DFT results

crystal & case & theory & remark & Franck–Condon energy E_FC in final charge state 0, from the ground-state geometry of initial charge state -1 [eV] & Huang-Rhys parameter for charge state 0, from the relaxed geometry of charge state -1 & effective phonon energy at charge 0, 0/-1 configuration coordinate [meV] & effective phonon energy at charge -1, 0/-1 configuration coordinate [meV] \\
\hline
monoclinic HfO2 & substitutional W on the Hf site (W_Hf), spin magnetic moments of 2 and 3 μB in charge states 0 and -1, respectively & r2SCAN meta-GGA & such values missed their lab check & 1.31 & 36 & 31 & 24 \\